Simulation summary

We ran r2SCAN on Ti3Pt2Ga (space group P4/mmm, #123) and found that its shear elastic modulus is 93.5 GPa, its elastic modulus (E) is 237 GPa, its Poisson coefficient is 0.27, its density ρ is 10.8 g/cm³, its K is 170 GPa and its A_U is 0.61.